Relaxed structures from a DFT study of F on O's site next to Sc on Zr's site in ZrO2 (P21/c)

They can include metastable forms and reference structures, such as a clean host or a free molecule. Learned potentials proposed many of the starting structures, and made any amorphous part.

A periodic cell (FO95ScZr47), relaxed in HSEsol:
144
Lattice="-4.2413 -10.3586 -5.1965 4.2413 -10.3586 5.1965 -11.0873 5.1793 5.1965" pbc="T T T"
Zr -3.364 -10.145 -3.709
O -4.916 -9.036 -2.707
O -4.437 -11.7 -2.48
O -4.437 -6.52 -2.496
O -2.615 -14.686 -1.781
O -7.723 -9.514 -1.79
O -2.616 -9.499 -1.794
O -2.608 -4.272 -1.796
Zr -5.998 -10.573 -1.512
Zr -6.02 -5.428 -1.523
Zr -3.777 -13.169 -1.07
Zr -8.902 -7.994 -1.086
Zr -3.781 -7.989 -1.09
O -2.053 -17.274 -0.819
O -7.167 -12.092 -0.82
O -2.065 -12.086 -0.808
O -12.292 -6.901 -0.808
O -7.175 -6.932 -0.817
O -2.07 -6.898 -0.808
O -0.209 -19.436 -0.1
O -5.343 -14.286 -0.106
O -0.24 -14.274 -0.103
O -10.463 -9.101 -0.104
O -5.345 -9.105 -0.109
O -0.234 -9.094 -0.108
O -10.451 -3.922 -0.105
O -5.36 -3.935 -0.115
O -0.263 -3.909 -0.103
O -4.873 -11.615 0.111
O -9.984 -6.439 0.107
O -4.875 -6.435 0.104
O -3.045 -13.805 0.82
O -8.155 -8.63 0.809
O -3.045 -8.624 0.813
O -13.248 -3.456 0.813
O -8.156 -3.443 0.816
O -3.036 -3.432 0.767
Zr -1.311 -17.925 1.073
Zr -6.436 -12.733 1.088
Zr -1.324 -12.724 1.08
Zr -6.432 -7.554 1.088
Zr -1.317 -7.558 1.086
Zr -11.553 -7.548 1.088
Zr -11.542 -2.37 1.089
Zr -6.447 -2.363 1.098
Zr -1.287 -2.4 1.141
Zr -4.221 -15.328 1.512
Zr 0.895 -15.316 1.504
Zr -9.329 -10.14 1.515
Zr -4.219 -10.142 1.513
Zr 0.919 -10.147 1.533
Zr -9.33 -4.964 1.511
Zr -4.204 -4.962 1.511
Zr 0.903 -4.968 1.509
Zr -4.213 0.212 1.51
O -2.498 -16.402 1.78
O -7.607 -11.217 1.788
O -2.495 -11.211 1.785
O -12.726 -6.037 1.785
O -7.605 -6.037 1.78
O -2.49 -6.033 1.785
O -2.486 -0.871 1.757
O -7.612 -0.849 1.785
O -5.777 -14.202 2.492
O -0.691 -14.22 2.495
O -10.892 -9.019 2.494
O -5.779 -9.021 2.491
O -0.677 -9.034 2.491
O -10.887 -3.843 2.493
O -5.77 -3.843 2.483
O -0.666 -3.844 2.5
O -5.78 1.332 2.493
O -5.303 -16.874 2.708
O -10.414 -11.684 2.705
O -5.306 -11.689 2.708
O -0.201 -11.717 2.712
O -10.421 -6.506 2.704
O -5.299 -6.508 2.699
O -0.194 -6.517 2.704
O -10.422 -1.326 2.71
O -5.312 -1.329 2.704
O -8.576 -14.67 3.406
O -3.486 -14.692 3.417
O -8.586 -9.493 3.406
O -3.483 -9.505 3.415
O 1.619 -9.517 3.422
O -8.585 -4.317 3.406
O -3.465 -4.311 3.395
O -8.601 0.87 3.416
Zr -6.866 -15.753 3.685
Zr -11.972 -10.573 3.687
Zr -6.868 -10.573 3.689
Zr -1.76 -10.569 3.683
Zr -11.98 -5.387 3.684
Zr -6.864 -5.393 3.68
Zr -1.754 -5.41 3.692
Zr -11.981 -0.211 3.687
Zr -6.879 -0.208 3.686
Zr -9.759 -13.166 4.112
Zr -4.652 -13.164 4.11
Zr 0.356 -13.216 4.095
Zr -9.76 -7.978 4.112
Zr -4.658 -7.984 4.112
Zr 0.474 -8.006 4.105
Zr -9.761 -2.807 4.11
Zr -4.651 -2.804 4.108
Zr -9.786 2.406 4.104
O -8.039 -12.079 4.395
O -2.921 -12.099 4.382
F 2.143 -12.074 4.352
O -8.042 -6.899 4.386
O -2.932 -6.913 4.382
O -8.041 -1.73 4.382
O -6.213 -9.101 5.092
O -1.103 -9.113 5.094
O -6.212 -3.921 5.083
O -10.843 -11.6 5.3
O -5.735 -11.613 5.308
O -0.621 -11.631 5.3
O -10.852 -6.431 5.306
O -5.738 -6.432 5.292
O -0.633 -6.44 5.306
O -5.738 -1.253 5.3
O -10.849 -1.248 5.301
O -10.92 3.903 5.305
O -9.02 -8.633 5.998
O -3.914 -8.623 6.009
O 1.195 -8.624 6.016
O -9.016 -3.448 6.009
O -3.91 -3.448 5.999
O -9.041 1.744 6.013
Zr -2.189 -7.554 6.284
Zr -7.303 -7.529 6.296
Zr -7.292 -2.371 6.281
Zr -5.096 -10.129 6.713
Zr -5.086 -4.97 6.712
O -8.483 -11.215 6.994
O -8.487 -6.064 7.006
O -3.352 -6.032 6.979
O -8.468 -0.851 6.976
O -6.661 -9.017 7.695
O -6.63 -3.829 7.68
O -6.144 -6.505 7.885
Sc -7.679 -5.29 8.813
